- NbTiSi (P-62m, hexagonal): DFT (PBEsol) volume 15.5 A^3/atom
- W2CrFe (Fm-3m, cubic): DFT (PBEsol) volume 13.3 A^3/atom